compound  space group  system  theory  remark  result
Co2PtNi8 (100)  C2/m  12.3 Å film  PBEsol+DMFT  -  theoretical electronic band gap 0.00 eV
Cd2Zn2S3Te  P3m1  Bi substituting for Te (next to 1 Cd and 3 Zn), 1 in 6  r²SCAN+D4  -  substitution energy 1.93 eV
Y3Ni2Si2  Immm  -  r²SCAN+rVV10  -  electronic DOS in a window of about ±0.2 eV centered on the Fermi energy 0.683 states/eV per atom
HfPdGe  P63mc  neutral Pd-on-Ge antisite defect (Pd_Ge), 36-atom cell, from the pure elements  PET-OMat-S (machine-learned potential)  -  E_form 0.98 eV
La2Ir4CoAs3  P-4m2  neutral As-on-Ir antisite (site 1 of 3), 30-atom cell, from the pure elements  r²SCAN  doubtful  E_form 1.61 eV
CaFeTaO5  C2/c  neutral O vacancy defect (Vac_O) (site 1 of 3), 32-atom cell  PBEsol  -  optical reflectance for 589 nm light 18.20 %; RI at 589 nm 2.460; extinction coefficient at 589 nm 0.242; RI at 193 nm 1.893; extinction coefficient at 193 nm 1.083
SnLaBiPbO6  R3  -  WC  doubtful: it includes the strain energy of another functional's geometry  enthalpy of formation -1.87 eV/atom
Ba3CaRu2O9  P63/mmc  O-site Cl (Cl_O) (next to 1 Ru), 1 in 18  SevenNet-0 (machine-learned potential)  not the ground state  substitution energy 0.60 eV